Formula & Space group & System & Functional & Remark & Substitution energy E$_{sub}$ [eV] \\
\hline
CuPt-ordered In$_{0.5}$Ga$_{0.5}$As & R3m, No. 160 & germanium dopant on an indium site, substituted fraction x = 1/7 & MACE-MPA-0+D3(BJ) (machine-learned potential) & - & 0.68 \\
WMo$_3$Se$_2$Te$_6$ & P3m1, No. 156 & antimony dopant on a tungsten site, substituted fraction x = 1/4 & rVV10 & doubtful & 2.92 \\
ordered Si$_{0.5}$Ge$_{0.5}$ & Pmm2, No. 25 & antimony dopant on a germanium site (site 3 of 4), substituted fraction x = 1/12 & MS2 & doubtful: it includes the strain energy of another functional's geometry & 1.06 \\
Si$_5$C & C2/m, No. 12 & arsenic dopant on a silicon site (site 1 of 5), substituted fraction x = 1/20 & PET-OMAD-S (machine-learned potential) & - & 0.28 \\
HPbOCl & Pnma, No. 62 & antimony dopant on a lead site, substituted fraction x = 1/8 & r²SCAN & doubtful: it includes the strain energy of another functional's geometry & 2.12 \\
ullmannite-type PdSbTe & - & platinum dopant on a palladium site, substituted fraction x = 1/8 & PBE & - & -0.15 \\
ordered BeTe$_{0.75}$Se$_{0.25}$ & P$\bar{4}$3m, No. 215 & arsenic dopant on a tellurium site, substituted fraction x = 1/12 & MACE-MPA-0 (machine-learned potential) & - & 0.64 \\
In2TeP & R-3m & Se substituting for P, 1 in 7 & PET-OMAD-S (machine-learned potential) & - & -0.84 \\
Th$_2$SbO$_2$I & P4mm, No. 99 & chlorine dopant on an iodine site, substituted fraction x = 1/4 & PET-MAD-S 1.6 (machine-learned potential) & - & -1.04 \\
ordered Sn$_{0.2}$Si$_{0.3}$Ge$_{0.5}$ & I$\bar{4}$m2, No. 119 & aluminum dopant on a silicon site (site 1 of 2), substituted fraction x = 1/9 & PBEsol & - & 0.15 \\
Hf$_2$Mn & Fd$\bar{3}$m, No. 227 & magnesium dopant on a manganese site, substituted fraction x = 1/8 & PBE & doubtful: it includes the strain energy of another functional's geometry & 1.63 \\
ordered W$_{0.5}$Mo$_{0.5}$O$_3$ & P4cc, No. 103 & vanadium dopant on a tungsten site, substituted fraction x = 1/4 & PBEsol & doubtful & 1.91 \\
ScAlN2 & C2/m & C substituting for N (next to 3 Al and 3 Sc), 1 in 24 & SevenNet-0+D3(BJ) (machine-learned potential) & - & 3.28 \\
NaLiTaNbO$_6$ & R3, No. 146 & calcium dopant on a sodium site, substituted fraction x = 1/4 & PBE & doubtful & -1.49 \\
RuNiSi$_2$ & P4/mmm, No. 123 & palladium dopant on a ruthenium site, substituted fraction x = 1/8 & PET-MAD-S 1.6 (machine-learned potential) & - & 1.48 \\
wurtzite cadmium sulphide & P6$_3$mc, No. 186 & gallium dopant on a cadmium site, substituted fraction x = 1/18 & BLYP & doubtful: it includes the strain energy of another functional's geometry & 0.88 \\
ordered Ga$_{0.75}$Al$_{0.25}$P & Amm2, No. 38 & tin dopant on a gallium site (site 2 of 2), substituted fraction x = 1/12 & PBE+D3(BJ) & doubtful: it includes the strain energy of another functional's geometry & 1.79 \\
TiSiC$_2$ & P3m1, No. 156 & iron dopant on a silicon site (site 4 of 4), substituted fraction x = 1/12 & PBEsol & doubtful: it includes the strain energy of another functional's geometry & 2.96 \\
ZrSn$_3$S$_8$ & R$\bar{3}$m, No. 166 & arsenic dopant on a sulfur site (next to 3 Sn), substituted fraction x = 1/16 & PBE & doubtful: it includes the strain energy of another functional's geometry & 1.62 \\
manganese diboride (MnB$_2$) & P6/mmm, No. 191 & molybdenum dopant on a manganese site, substituted fraction x = 1/8 & PBE & doubtful: it includes the strain energy of another functional's geometry & 0.51 \\
ordered Zr$_{0.5}$Ti$_{0.5}$N & P4/mmm, No. 123 & boron dopant on a nitrogen site (next to 2 Ti and 4 Zr), substituted fraction x = 1/16 & MACE-MPA-0 (machine-learned potential) & - & 2.07 \\
PZT 50/50 (Pb$_2$ZrTiO$_6$) & P4mm, No. 99 & fluorine dopant on an oxygen site (next to 1 Zr), substituted fraction x = 1/24 & PBE & - & -0.30 \\
cubic STO & - & magnesium dopant on a strontium site, substituted fraction x = 1/8 & PBEsol & doubtful & 3.33 \\
NbSi$_2$C$_3$ & P3m1, No. 156 & boron dopant on a carbon site (next to 1 Nb and 3 Si), substituted fraction x = 1/12 & PW91 & doubtful: it includes the strain energy of another functional's geometry & 0.96 \\